Computed values

trigonal ordered Sn$_{0.125}$Ge$_{0.625}$Si$_{0.25}$ [P3m1] was studied in PBEsol, where its lattice parameter along the a axis equals 4.027 Å and its lattice parameter c equals 13.30 Å.

orthorhombic ordered In$_{0.4}$Ga$_{0.6}$P$_{0.4}$Sb$_{0.6}$ [Imm2] was studied in r2SCAN, where its E$_f$ equals -0.3 eV atom⁻¹.

MoSeTe [P63mc] was studied in PBE+D3(BJ), where its volume per atom equals 22 Å³ per atom.

Within PBE, B1 YSb(001) surface (6.1 Å thin film) is found to have a work function Φ of 4.1 eV.

Within PBE+D3(BJ), tetragonal ordered BeTe$_{0.5}$Se$_{0.5}$ [P-4m2] (remark: doubtful: it includes the strain energy of another functional's geometry) is found to have a mixing enthalpy with respect to F-43m BeTe and F-43m BeSe of 37.95 meV per atom.

Within r2SCAN, orthorhombic TaWMo(100) surface [Fmm2] (4.8 Å thin film) is found to have a work function Φ of 4.0 eV.

Within optB88-vdW, a 2D slab of CdI2-type HfS$_2$ (1-layer slab) is found to have a calculated lowest direct bandgap of 2.158 eV.

Al at the Mo position ($\mathrm{Al_{Mo}}$) in 2H-MoSe$_2$ [P6$_3$/mmc] (+3% (0001) epitaxial strain, dopant fraction 1/8) was studied in PBE+D3(BJ), where its calculated largest eigenvalue gap in the neighborhood of the Fermi level equals 0.527 eV and its calculated HOMO-LUMO gap equals 0.000 eV. In experiments on undoped MoSe2 (2H, P63/mmc), the band gap is 1.1 eV (bulk, indirect).

Within optB88-vdW, a neutral vacant N site ($\mathrm{Va_{N}}$) (site 3 of 4) in monoclinic Ti$_7$NbN$_8$ [C2/m] (32-atom host supercell, chemical potentials taken from the elemental phases) (remark: doubtful: it includes the strain energy of another functional's geometry) is found to have a formation energy E$_f$ of 2.9 eV.

Within HSE06@PBE, a 2D slab of Ga$_6$Se$_5$S (remark: doubtful) is found to have a valence band maximum below the vacuum level of 6.0 eV.

tetragonal ScGaAl$_2$P$_4$(110) surface [P4/mmm] (12.9 Å thin film) was studied in WC (remark: doubtful: it includes the strain energy of another functional's geometry), where its surface energy σ equals 0.7 J/m^2.

monoclinic HfVO$_4$(001) surface [P2$_1$] (14.9 Å thin film) was studied in r2SCAN, where its net magnetic moment μ equals 0.2 μ_B/atom.

Sc at the Zr position ($\mathrm{Sc_{Zr}}$) in orthorhombic ordered Hf$_{0.5}$Zr$_{0.5}$O$_2$ [Pmn2$_1$] (1 of 4 replaced) was studied in PBEsol (remark: doubtful), where its total spin magnetic moment of the cell equals 0.111 μ_B and its highest spin moment of any atom equals 0.011 μ_B.

Within HSE06@PBE, trigonal ordered Mg$_{0.25}$Cd$_{0.5}$Zn$_{0.25}$S(11-20) surface [P3m1] (8.0 Å thin film) is found to have an EA of 3.6 eV.

Within PBE+D3(BJ), orthorhombic ordered Ga$_{0.5}$Al$_{0.5}$N(010) surface [Pmc2$_1$] (10.9 Å thin film) is found to have a valence band maximum below the vacuum level of 5.8 eV.

chalcopyrite AgGaSe$_2$ was studied in HSE06, where its calculated lowest direct bandgap equals 1.313 eV. As measured, it has a band gap of 1.8 eV (chalcopyrite, 298 K, direct).